First-principles data

Crystal & Case & Functional & Remark & sum of N atomic spin populations [electrons] & sum of Si atomic spin populations [electrons] & sum of Ta atomic spin populations [electrons] \\
\hline
beta-silicon nitride & tantalum interstitial defect (Ta_i), -2 charge state, S = 1/2, symmetry close to C1 & r²SCAN on HSE06 geometries & a lower, rearranged state exists & 0.18 & 0.06 & 0.76 \\